DFT results

AgGeSeS2 in C2/m, #12, 2D sheet, layer number N = 1; HSE06+D3(BJ); density of states within about 0.2 eV of the Fermi energy: 0.529 states/eV per atom